We ran hybrid DFT (HSE06) on C on Si's site next to a vacancy of O in α-quartz SiO2 (space group P3221) (charge -1, spin 1/2, about C1 symmetry, nucleus: O with 2 Si at 1.62 to 1.65 Å, 3.08 Å from the atom with the most spin) and found that its oxygen-17 hyperfine interaction tensor eigenvalue closest to zero is -6.97 MHz, its intermediate-magnitude principal value of the ¹⁷O hyperfine tensor is -7.17 MHz, its oxygen-17 hyperfine interaction tensor eigenvalue farthest from zero is -9.96 MHz and its core-polarization contribution to the ¹⁷O isotropic hyperfine coupling constant is 0.44 MHz.
We ran hybrid DFT (HSE06) on a ruthenium interstitial defect in baddeleyite-type hafnium oxide (charge +3, spin 1/2, about Ci symmetry, nucleus: O with 4 Hf at 2.15 to 2.71 Å and 1 Ru at 2.18 Å, 2.18 Å from the atom with the most spin, mean of 2 alike) and found that its oxygen-17 hyperfine interaction tensor eigenvalue closest to zero is 0.42 MHz, its intermediate-magnitude principal value of the ¹⁷O hyperfine tensor is 3.39 MHz, its oxygen-17 hyperfine interaction tensor eigenvalue farthest from zero is -3.56 MHz and its core-polarization contribution to the ¹⁷O isotropic hyperfine coupling constant is -0.46 MHz.